DFT results

According to r2SCAN with HSE06's shift, amorphous Al76Ba12Sr12 oxynitride with 31% N (remark: a learned potential made the glass) has a theoretical Tauc gap of 4.115 eV and a refractive index n at λ = 633 nm of 1.833.